DFT results

Task: estimate the HSE06 on r²SCAN geometries result for the recoil ejection of SiF from the surface of slab of Si(100)-(2×1) with each dimer atom capped by one Cl and 5.1 caps per nm² subsequently exchanged for F (center-of-mass impulse on SiF along the outward normal, with its Si atom 1.93 Å below the highest atom and 3 Si-Si bonds to the substrate, cell area 1.18 nm², T = 0 K) (remark: the same calculation in r2SCAN missed its lab check on differences between elements' cohesive energies).
Answer: energy cost of removing a neutral SiF group with both fragment and surface held rigid 6.44 eV

Task: estimate the HSE06 on r²SCAN geometries result for the recoil ejection of GeH2 from the surface of Si0.5Ge0.5(100)-(2×1), with one H on each dimer atom, then modified (added HCl: 3.3 per nm²) (kick along the outward normal to the group GeH2 as a whole, which has 2 Ge-Ge bonds to the surface and whose Ge lies 3.37 Å below the highest atom, 1.22 nm² cell at 0 K) (remark: not checked against measurements).
Answer: energy cost of removing a neutral GeH2 group with both fragment and surface held rigid 4.23 eV

Q: What does PBEsol on r²SCAN geometries give for the recoil ejection of HCl from the surface of α-cristobalite SiO2(101) with 4.9 single silanols per nm², then modified (added HCl: 3.7 per nm²) (kick along the outward normal to the group HCl as a whole, which has no covalent bonds to the surface and whose Cl is outermost, 1.63 nm² cell at 0 K) (remark: not checked against measurements)?
A: The energy cost of removing a neutral HCl group with both fragment and surface held rigid is 0.86 eV.

Task: estimate the RPBE on r²SCAN geometries result for the recoil ejection of Cl from the surface of Cl/TiN(100) at a coverage of 8.4 atoms/nm² on the initially bare surface (primary knock-on atom Cl in the topmost position, 1 Cl–Ti bond to the slab, directed along the normal toward vacuum, 0.71 nm² cell, 0 K) (remark: not checked against measurements).
Answer: frozen-geometry removal energy E_rem of neutral Cl 2.96 eV

Q: What does HSE06 on r²SCAN geometries give for the recoil ejection of F from the surface of fluorinated α-Al2O3(0001), with 5.1 terminal F and 5.1 bridging F per nm² (primary knock-on atom F in the topmost position, 1 F–Al bond to the slab, directed along the normal toward vacuum, 1.37 nm² cell, 0 K) (remark: not checked against measurements)?
A: The frozen-geometry removal energy E_rem of neutral F is 6.80 eV.

Task: estimate the DFT (r2SCAN) result for the recoil ejection of Si(OH) from the surface of β-phase Si3N4(0001) functionalized with 6.0 OH nm⁻² and 6.0 NH nm⁻² (whole Si(OH) group kicked along the outward surface normal, 3 Si–N bonds to the surface, group's Si atom 1.31 Å below the topmost atom, 1.50 nm² cell, 0 K) (remark: not checked against measurements).
Answer: energy cost of removing a neutral Si(OH) group with both fragment and surface held rigid 13.15 eV

Task: estimate the DFT (r2SCAN) result for the recoil ejection of W from the surface of clean W(100) (kick along the outward normal to the W atom, which has 9 W-W bonds to the surface and is outermost, 0.80 nm² cell at 0 K) (remark: this method missed its lab check on differences between elements' cohesive energies; r2SCAN probably overstates the slab's magnetism; the free atom's calculated spin isn't the real one's).
Answer: frozen-geometry removal energy E_rem of neutral W 7.83 eV

Task: estimate the DFT (r2SCAN) result for the recoil ejection of O from the surface of fluorinated monoclinic HfO2(001), with 7.6 bridging F per nm² (O atom 1.71 Å below the topmost atom, with 3 O-Hf bonds to the surface, recoil along the outward surface normal, 1.06 nm² cell, 0 K) (remark: not checked against measurements).
Answer: frozen-geometry removal energy E_rem of neutral O 9.98 eV